Computed values

We ran GGA-PBEsol on AgGa₂S₃I [No. 8] (remark: doubtful) and found that its static εr is 9.1.
When BaPdSnSi2 [I4mm] (+4.5% shear strain between [001] and [110]) is calculated with r²SCAN, the DOS within ~0.2 eV of EF is 0.345 states/eV per atom, the elastic strain energy is 6.707 meV per atom and the shearing stress (τ) is 2.098 GPa.
We ran PET-OMAD-S (machine-learned potential) on MgLuScIn [No. 216] and found that its lowest Γ-point phonon frequency excluding acoustic modes (imaginary reported as negative) is 118.7 cm⁻¹.
We ran HSE on Ga₃AlPAs₃ [No. 160] (at 6 GPa) (remark: without LO-TO splitting) and found that its highest Γ-point phonon frequency is 416 cm⁻¹.
When LiYCl₄ [No. 12] (+2% uniaxial strain along [010]) is calculated with r2SCAN+D3(BJ), the elastic strain energy is 1.517 meV per atom and the uniaxial tensile stress (negative in compression) is 0.968 GPa.
We ran HSE on BaYPd₂Al₄ [No. 38] and found that its E_f is -0.71 eV atom⁻¹.
When CaPd₂Al [No. 59] is calculated with PET-OMat-S (machine-learned potential), the G_VRH is 19.09 GPa, the isotropic Young's modulus in the Voigt–Reuss–Hill (VRH) scheme is 50.81 GPa, the ν (Hill average) is 0.331, the longitudinal wave speed cL in a polycrystal is 3.650 km s⁻¹, the transverse elastic wave velocity in the polycrystal is 1.835 km s⁻¹ and the Debye temperature from elastic wave velocities is 223.9 K.
When LuAlBr₂Cl₄ [No. 1] is calculated with r2SCAN+D3(BJ), the maximum phonon frequency at Γ (simulation cell) is 355.9 cm⁻¹ and the ΔE_mix vs. C2 LuAlCl₆ and C2 LuAlBr₆ is 2.101 meV per atom.
When Zn₃HgS₃Se [No. 6] is calculated with HSE, the maximum phonon frequency at Γ (simulation cell) is 309.6 cm⁻¹.
When BaCd₂CuO₄ [No. 38] is calculated with HSE, the volume per atom is 17.3 A^3/atom.
When CsRbLiInH6 [P3m1] is calculated with PBEsol+D3(BJ)+SOC (remark: doubtful: it includes the strain energy of another functional's geometry), the E_f is -0.19 eV atom⁻¹.
We ran r²SCAN on Rh6CuNiAl4 [I4/mmm] (-2.25% biaxial strain in the (100) plane) and found that its lowest Γ-point phonon frequency excluding acoustic modes (imaginary reported as negative) is 75.07 cm⁻¹.
We ran MACE-MPA-0 (machine-learned potential) on Ca₂Zn₃Si [No. 166] and found that its C44 is 36.79 GPa, its ν (Hill average) is 0.262, its longitudinal wave speed cL in a polycrystal is 5.001 km s⁻¹, its transverse elastic wave velocity in the polycrystal is 2.842 km s⁻¹ and its Debye temperature from elastic wave velocities is 350.7 K.
When FeO4 [I-42m] (at 6 GPa) is calculated with rVV10, the lowest Γ-point phonon frequency excluding acoustic modes (imaginary reported as negative) is 114.8 cm⁻¹.
When CaCdBr₂ [No. 166] is calculated with DSH, the calculated smallest direct gap is 3.236 eV.
We ran HSE on Hg₄MnSe₂Te₃ [No. 44] (remark: not the ground state) and found that its volume per atom is 32.4 A^3/atom.
We ran r²SCAN on Na₂Li₂SnO₄ [No. 12] (+3% uniaxial strain along [100]) and found that its static εr is 7.4.
We ran r²SCAN on Cu₂Ga₂STe₃ [No. 5] and found that its lowest Γ-point phonon frequency excluding acoustic modes (imaginary reported as negative) is 63.31 cm⁻¹.
When Na₂ZnSiS₂Se₂ [No. 42] is calculated with PET-OMAD-S (machine-learned potential) (remark: without LO-TO splitting), the highest Γ-point phonon frequency is 485 cm⁻¹.
When MgHgTe₂ [No. 31] is calculated with PET-OMat-S (machine-learned potential), the bulk modulus B0 is 33 GPa.
When LiSbSe₂ [No. 166] is calculated with GGA-PBEsol, the a-axis lattice constant is 4.005 angstrom, the cell length c is 19.31 angstrom, the volumetric mass density is 5.323 g cm⁻³ and the average nearest-neighbor distance is 2.795 angstrom.
When HfTaAl₂ [No. 65] is calculated with r²SCAN, the volume per atom is 17.5 A^3/atom.
We ran r²SCAN on Y4AsSbBi2 [P2/m] and found that its volumetric mass density is 6.860 g cm⁻³, its average nearest-neighbor distance is 3.038 angstrom, its a-axis lattice constant is 7.553 angstrom, its unit-cell parameter b is 4.349 angstrom, its cell length c is 7.577 angstrom and its conventional unit-cell parameter β is 109.3 degrees.
When ScZnRhO₄ [No. 74] is calculated with r²SCAN, the a-axis lattice constant is 6.128 angstrom, the unit-cell parameter b is 6.156 angstrom, the cell length c is 8.406 angstrom, the volumetric mass density is 5.808 g cm⁻³, the average nearest-neighbor distance is 2.002 angstrom and the shortest bond length from Rh to its first coordination sphere is 2.070 angstrom.